At the r2SCAN+rVV10 level, the band of the bend of OH bonded to Si (3 modes per cell) at the reacting site after the step O-H* + HfCl4 → O-HfCl3* + HCl on amorphous SiO2 with 4.1 OH/nm² (simulation cell of 1.5 nm²) (remark: such values missed their lab check in r2SCAN+rVV10; one small patch, and a learned potential made the glass; the product may have lower forms) shows a harmonic wavenumber of the band's lowest mode of 870 cm-1, a harmonic wavenumber of the band's highest mode of 901 cm-1, a harmonic wavenumber (as seen by a field normal to the surface) of 895 cm-1 and a harmonic wavenumber (as seen by a field parallel to the surface) of 879 cm-1. According to r2SCAN+rVV10, the reaction [C6H17N2Si]* + RuCp2 → C5H5* + [C6H17N2Si]Ru(C5H5)* (RuCp2 = bis(cyclopentadienyl)ruthenium) at a full inhibitor layer of bis(dimethylamino)dimethylsilane (bound by SiMe2(NMe2)2 → SiC6H17N2* + ½ H2; 1.9 per nm²) on bare Ru(0001) slab (supercell area of 1.57 nm²) (remark: an unconfirmed saddle) has a reacting Ru-N distance at the transition state of 3.43 Å, a reacting Ru-C distance at the transition state (shortest of 6) of 2.17 Å and a reacting Ru-C distance at the transition state (longest of 6) of 2.94 Å. According to DD-PBE0 on HSE06 geometries, a nitrogen-on-oxygen substitution adjacent to the zinc vacancy in wurtzite ZnO (P63mc) (charge +1, spin 1, about C1 symmetry, nucleus: N with 1 O at 1.24 Å and 3 Zn at 2.14 to 2.19 Å, part of the defect and with the most spin) has an isotropic ¹⁴N hyperfine coupling a of 10.9 MHz, an axial ¹⁴N hyperfine coupling b (A∥ = a + 2b) of -12.0 MHz, a quadrupole coupling eQVzz/h of ¹⁴N of 1.88 MHz and a net spin on the atom (in its Voronoi cell) of 0.862 electrons. According to HSE06 hybrid DFT, wurtzite Al0.67Sc0.33N with Ca on 8.33% of the cation sites and Hf on 8.33% of the cation sites (stress-free, one quasi-random Al24Sc16Hf4Ca4N48 cell) has a longitudinal sound speed along c at open circuit of 7.38 km/s. At the HSE06 hybrid DFT level, Ni on Hf's site in monoclinic HfO2 (P21/c) (net spin 1 μB at charge +1 and 2 μB at charge 0) (remark: the same atoms are lower as another defect; the spin is unsure; the carrier changes its orbital on the way; the host also self-traps holes; such barriers missed their lab check, and real ones can be far lower) shows a Marcus capture barrier (hole capture at charge 0) of 0.05 eV. At the DD-r2SCAN level, a lithium-on-zirconium substitution in m-ZrO2 (μ_tot(q = 0) = 1 μB, μ_tot(q = -1) = 0 μB) shows a transition level above valence band (0/-1) of 1.93 eV and a transition level below conduction band (0/-1) of 4.08 eV. At the HSE06-D3(BJ)//r2SCAN+rVV10 with a CCSD(T) cluster correction level, the reaction SiH4(g) + Cl* → H* + SiH3Cl(g) (exchange with a surface group; the two bonds swap partners) at a surface Si atom on chlorine-terminated Si(111) surface (surface supercell of 1.15 nm²) (remark: not checked against measurements) shows an activation barrier (from the adsorbed state) of 2.29 eV, a transition-state energy (relative to the separated reactants) of 2.13 eV, a reverse barrier (from the adsorbed products) of 2.43 eV and an overall barrier (largest rise from any state to a later one, desorption included) of 2.29 eV. According to ωB97M-V//ωB97X-D3(BJ), gaseous As(NCO)3 (name: tris(isocyanato)arsine) (remark: not checked against measurements) has a vertical ionization energy of 10.59 eV, an adiabatic ionization energy of 9.94 eV, an adiabatic electron affinity of 1.65 eV and an anion vertical detachment energy of 3.93 eV. At the ωB97X-D3(BJ) level, gaseous MoOClBr⁺ (doublet, cation of: bromochlorooxomolybdenum) shows a Hirshfeld spin population on the Cl atom of 0.06 and a Hirshfeld spin population on the Br atom of 0.05. At the HSE06 on r2SCAN geometries level, an In atom (bonded to 6 O; 3.94 Å from the defect) at interstitial H (charge -1; as H on metal; nearest metals Zn at 1.7 Å, In at 2.1 Å, Ga at 2.2 Å, In at 3.2 Å and In at 3.7 Å) in amorphous indium gallium zinc oxide with an atomic ratio of In:Ga:Zn = 4:1:1 (remark: such values missed their lab check, which had only other elements; a learned potential made the glass; usually not the lowest form at this charge; includes a lasting rearrangement of the glass) shows a quadrupole coupling C_Q of ¹¹⁵In of 95 MHz. At the scalar-relativistic LDA level, an isolated neutral B–P atom pair (lowest state found, impact parameter b = 0, vs. Ecm) (remark: not checked against measurements) shows a distance of closest approach (at 1 eV) of 1.268 Å, a distance of closest approach (at 3 eV) of 1.220 Å, a distance of closest approach (at 10 eV) of 1.104 Å, a distance of closest approach (at 30 eV) of 0.920 Å, a distance of closest approach (at 100 eV) of 0.651 Å and a distance of closest approach (at 300 eV) of 0.4506 Å. According to PBE0-D3(BJ)//ωB97X-D3(BJ), gas-phase ligand exchange between AlH(CH3)2 and Al(C2H5)3 to form AlH(C2H5)(CH3) and Al(C2H5)2(CH3) (remark: not checked against measurements) has a reaction enthalpy at 298 K of -0.1 kJ/mol.